a free-standing (100) film of 6 cation layers cut from polar orthorhombic (Pca21) Hf0.5Zr0.5O2, polar axis c, Hf and Zr in alternate planes, with 1 HCl taken up on each face per 26 Å² cell by r2SCAN+rVV10 (remark: not checked against measurements) -> CN_eff (cation layer 1 from the polarization's positive face) 6.1, CN_eff (cation layer 2 from the polarization's positive face) 6.5, CN_eff (cation layer 3 from the polarization's positive face) 6.7, CN_eff (cation layer 4 from the polarization's positive face) 6.7, CN_eff (cation layer 5 from the polarization's positive face) 6.5, CN_eff (cation layer 6 from the polarization's positive face) 6.0
free-standing (101) slab of polar orthorhombic (Pca21) HfO₂ with 12 cation layers, polar axis c, with 1 × (OH⁻ added on the positive face and H⁺ added on the negative face) per 36 Å² cell by r2SCAN+rVV10 (remark: not checked against measurements) -> CN_eff (cation layer 1 from the polarization's positive face) 5.3, CN_eff (cation layer 2 from the polarization's positive face) 6.8, CN_eff (cation layer 3 from the polarization's positive face) 6.8, CN_eff (cation layer 4 from the polarization's positive face) 6.7, CN_eff (cation layer 5 from the polarization's positive face) 6.8, CN_eff (cation layer 6 from the polarization's positive face) 6.8
free-standing ZrO₂ slab (parent phase: tetragonal P42/nmc, orientation: (110), cation layers: 6), indexed on a 3.6 × 3.6 × 5.2 Å cell, bare by r2SCAN+rVV10 (remark: not checked against measurements; it may have no barrier to the lower form; only metastable) -> CN_eff (cation layer 1 from the surface, two-face average) 4.9, CN_eff (cation layer 2 from the surface, two-face average) 6.3, CN_eff (cation layer 3 from the surface, two-face average) 6.5